Simulation summary

Task: estimate the DD-PBE0 on HSE06 geometries result for interstitial Cu in diamond cubic Si (Fd-3m) (charge 0, spin 1/2, about Td symmetry, nucleus: Si with 4 Si at 2.35 to 2.36 Å, 4.78 Å from the atom with the most spin, mean of 4 alike) (remark: probably depends on the cell's size).
Answer: Voronoi atomic spin population ρ 0.027 electrons